Computed values

* orthorhombic In2SSe2 in Imm2, No. 44: HLE17 average electron effective mass 0.23 m_e
* orthorhombic InGaB2N4 in Amm2, No. 38, +1.2% uniaxial strain along [010]: LDA calculated lowest direct bandgap 1.894 eV
* hexagonal LaAlSn in P-6m2, No. 187: HSE06 calculated E_gap 0.00 eV
* K2LuTlI6 in R3: r²SCAN average electron effective mass 0.71 m_e
* wurtzite BeTe in P63mc, No. 186, at 2 GPa: r²SCAN lattice parameter a 3.946 angstrom, length of lattice vector c 6.523 angstrom, mass per unit volume 5.157 g/cm^3, average nearest-neighbour interatomic distance 2.424 angstrom, distance from beryllium to the closest atom in its first coordination shell 2.424 angstrom, longest Be bond length in the first coordination shell 2.434 angstrom; vs expt.: BeTe (zincblende, F-43m) at ambient pressure: density = 5.09 g/cm³ (calculated density)
* rutile MoO2 in P42/mnm: PET-OMat-S (machine-learned potential) lowest Γ-point phonon frequency excluding acoustic modes (imaginary reported as negative) 167.4 cm^-1
* orthorhombic ZnTaPt2 in Pmm2, No. 25: LDA density of states within about 0.2 eV of the Fermi energy 0.564 states/eV per atom, mean Fermi speed 4.670 10⁵ m/s
* Cs2RbIrH6 in Fm-3m: PET-OMAD-S+D3(BJ) (machine-learned potential) longitudinal sound velocity v_l (polycrystalline) 2.947 km/s, shear sound speed (polycrystalline) 1.671 km/s, Θ_D (elastic) 219.0 K